DFT results

According to DFT-HSE06, B on Si's site next to interstitial C in diamond cubic Si (Fd-3m) (in its lowest form at each charge) (remark: a charge isn't stable at this strain) has a formation energy shift for q = -1 at E_F = E_V under -2% in-plane biaxial strain on (001), energetically preferred orientation of -532 meV, a formation energy shift for q = -1 at E_F = E_V under +2% in-plane biaxial strain on (001), energetically preferred orientation of -378 meV and a formation energy at +1% strain under [110] uniaxial stress relative to the unstrained crystal, charge state -1, energetically most favourable orientation, Fermi level at the valence band maximum of -79 meV.